Computed values

HfNb3Se2 [No. 99] by r²SCAN+rVV10 => E_f -0.76 eV per atom
SnGeO4 [P21/c] by HSE06 => calculated min. direct gap 3.01 eV, calculated energy gap including spin-orbit interaction 3.01 eV
HfCd (0 0 1) surface [No. 99] by r²SCAN => E_surf 0.94 J m-2
TlAgMgHgSe4 [I-4], neutral Tl vacancy by r²SCAN => total magnetic moment change ΔM upon vacancy formation 1 Bohr magnetons
CsSc2Zr14Ga4Si10Sb2 [No. 65] by r²SCAN => density 5.85 g cm⁻³, decomposition energy ΔEd (compound minus competing phases) 25 meV per atom, cohesive energy 5.50 eV per atom, DOS at the Fermi level 0.48 per eV per atom
Na4GeTe4 [P-421c] by r²SCAN+rVV10 => shear modulus of elasticity 7 GPa, modulus of elasticity 18 GPa
Fe4Co3Ru [No. 166] by r²SCAN => net magnetic moment μ 2.33 μB/atom
CaMgW2N4 [No. 164] by the study of doping limits (r²SCAN+rVV10, against HSE06's band edges) => p-type pinning energy relative to the VBM -1.73 eV, depth of the n-type pinning level below the bottom of the conduction band 1.27 eV
Cr3Se4 [No. 227] by r²SCAN => highest magnetic moment on any atom 3.40 Bohr magnetons, μ_0M_s 0.78 T, Fermi-level spin polarization magnitude 100 %, ferromagnetic stabilization energy relative to the lowest competing magnetic order 68 meV per magnetic atom [observed: Cr3Se4 (C2/m): ordered moment = 4 μB (for Cr, 4.2 K, Cr I site)]
ordered AgIn0.5Ga0.5O2 [No. 164] by r²SCANh => net magnetic moment μ 0.00 μB/atom
AgAsO2F2 (0 1 0) surface [No. 65] by r²SCAN => E_surf 0.26 J m-2
InAlO3 [No. 161], neutral V(O) by r²SCAN => total magnetic moment change ΔM upon vacancy formation 0.00 Bohr magnetons
YAgPoO [No. 129] by r²SCAN => E_f -1.91 eV per atom
LaBi3O6 [No. 206] by r²SCAN => bulk modulus B 111 GPa
Ag8CuMg15Ga7TiS32 [No. 1] by r²SCANh => volume per atom 22.0 A^3/atom
Sb(SO4)F3 [P213] by r²SCAN+rVV10 => shear modulus of elasticity 13 GPa, modulus of elasticity 24 GPa